DFT results

Crystal; Space group; System; Theory; Remark; Result; lab value
MgIrF6; R-3; (0001) surface, ending in half a plane of Mg over 3 F, from the bulk band edges; DFT-HSE06; -; EA 7.98 eV; -
ScFe6Sn6; P6/mmm; neutral missing tin atom, Wyckoff position 2e at (0, 0, 0.33), Sn-rich limit; DFT-r2SCAN; ends as Sc on Sn's site beside a vacancy of Sc; E_form 1.32 eV; -
MgBeS2; I-42d; small hole polaron; DFT-r2SCAN; -; "trap level above the valence band edge 0.79 eV; distortion energy E_dist 0.79 eV; hopping activation energy Ea 0.00 eV"; -
MgIn2F4; C2/c; (110) surface, ending in In over F; DFT-r2SCAN; -; direction-averaged surface stress (tensile positive) 0.4 N/m; -
TlCrO3; Pnma; (010) surface, ending in O over Cr, from the bulk band edges; DFT-HSE06; -; ionization potential 6.66 eV; -
PbO; P63mc; -; r²SCAN+rVV10; -; theoretical electronic band gap 1.83 eV; PbO (phase not stated): band gap 2.8 eV
SrS3; P-421m; missing sulfur atom, 4e site (0.18, 0.68, 0.47); r²SCAN with HSE06 band edges; further charges may be stable; "trap level Et − Ev (+1/0) 0.46 eV; trap depth Ec − Et (+1/0) 2.12 eV; trap level Et − Ev (0/−1) 2.31 eV; trap depth Ec − Et (0/−1) 0.28 eV"; -
SmIr2Si2; I4/mmm; As in dilute solid solution; DFT-r2SCAN; "it replaces Si; with a chemical potential of -1.43 eV for the replaced atom"; solution energy referenced to the solute's elemental chemical potential -0.47 eV; -